{"compound": "c-indium oxide", "system": "native oxygen interstitial (O_i), charge -1, spin 1/2, about C1 symmetry, nucleus: In with 6 O at 2.14 to 2.23 Å, 3.64 Å from the atom with the most spin", "method": "PBEsol on HSE06 geometries", "remark": "this charge is never the stable one; the isotropic part lacks core polarization", "isotropic ¹¹⁵In hyperfine coupling a [MHz]": -46.1, "axial ¹¹⁵In hyperfine coupling b (A∥ = a + 2b) [MHz]": 1.68}
{"compound": "InGaZnO4 (IGZO)", "space_group": "No. 10", "system": "platinum on the gallium site (Pt_Ga), Ga and Zn ordered in rows, charge +2, spin 1/2, about C1 symmetry, nucleus: In with 6 O at 2.13 to 2.25 Å, 3.68 Å from the atom with the most spin", "method": "HSE", "remark": "the isotropic part lacks core polarization", "isotropic ¹¹⁵In hyperfine coupling a [MHz]": -3.99, "axial ¹¹⁵In hyperfine coupling b (A∥ = a + 2b) [MHz]": 0.29}